DFT results

r²SCAN predicts that Y6B in R-3m (remark: the magnetic order is undecided) has a net magnetization of 0.00 μ_B/atom.

r²SCAN predicts that Sr2MgO2(SO4) in Pmma has a mean atomic volume of 13.0 Å^3/atom.

r2SCAN+rVV10 gives Sn2OS3 in C2/m a theoretical density of 4.90 g/cm3, a ΔE vs. competing phases of 65 meV/atom and an E_coh per atom of 3.98 eV atom⁻¹.

r²SCAN gives SrCuZnF7 in P21/c a formation energy of -2.74 eV atom⁻¹.

r²SCAN predicts that Sm5Fe2Ga in I4/mcm (remark: 4f moments left out) has a net magnetization of 0.00 μ_B/atom.

r2SCAN+U predicts that CdMn3Ti2O8 in Imm2 has a theoretical density of 4.93 g/cm3.

DFT-LDA gives iron(II) thiocyanate in C2/m (compare: mixture) a volume in the local-density approximation of 13.33 Å^3/atom and an E_f (LDA) of 0.061 eV atom⁻¹.

r²SCAN predicts that MnHf2TaN5 in C2 has a net magnetization of 0.00 μ_B/atom.

r²SCAN gives Sr7Fe2Al2Ti4As2O17 in I4/mmm a formation energy of -2.98 eV atom⁻¹.

r²SCAN predicts that a CuAs2(100) slab in P21/c has an ionization potential of 4.35 eV.

r²SCAN predicts that Y6CrTe2 in P-62m has a highest magnetic moment on any atom of 3.53 Bohr magnetons, a magnetization of 0.00 T, a magnitude of the spin polarisation P at the Fermi energy of 0.00 % and a min(E_non-FM) − EFM of -19 meV per magnetic atom.

GGA-PBEsol gives a NbV3Cr4Al4(10-12) slab in P-3m1 a surface energy of 2.40 J m-2.

r2SCAN+rVV10 predicts that CsMn4AsTe3 in Amm2 has a shear modulus G of 11 GPa and an elastic modulus (E) of 26 GPa.

r²SCAN gives Mg2BeO3 in Pm a theoretical density of 3.42 g/cm3, a ΔE vs. competing phases of 38 meV/atom and an E_coh per atom of 5.56 eV atom⁻¹.

r2SCAN+rVV10 gives OsSbTe in P21/c a theoretical density of 10.88 g/cm3, a ΔE vs. competing phases of -15 meV/atom and an E_coh per atom of 4.77 eV atom⁻¹. When it is measured, the density is 10.96 g/cm³ (arsenopyrite type, 298 K, X-ray density).

r²SCAN gives SrTi2H6 in P-1 a formation energy of -0.53 eV atom⁻¹.

r²SCAN predicts that Fe2Al2Si3 in P1 has a mean atomic volume of 14.5 Å^3/atom.

r²SCAN predicts that ZrTi2C in R-3m has a theoretical density of 5.27 g/cm3, a ΔE vs. competing phases of 51 meV/atom, an E_coh per atom of 6.18 eV atom⁻¹ and a DOS at EF of 0.58 per eV per atom.

r²SCAN predicts that Au3IrOF4 in P-1 has a mean atomic volume of 15.5 Å^3/atom.

r²SCAN gives Fe4GeSi4 in P4mm a bulk modulus B of 225 GPa.

GGA-PBEsol gives HfTiMn4 in F-43m a highest magnetic moment on any atom of 0.66 Bohr magnetons, a magnetization of 0.36 T, a magnitude of the spin polarisation P at the Fermi energy of 28 % and a min(E_non-FM) − EFM of 14 meV per magnetic atom.

r²SCAN gives GdLuY2RuBr5 in P1 a formation energy of -1.57 eV atom⁻¹.

optB86b-vdW predicts that CO2 in Ima2 has a net magnetization of 0.00 μ_B/atom.

r²SCAN gives NaCa2Se in P4/nmm a theoretical density of 2.26 g/cm3, an E_coh per atom of 3.01 eV atom⁻¹ and a DOS at EF of 0.414 per eV per atom.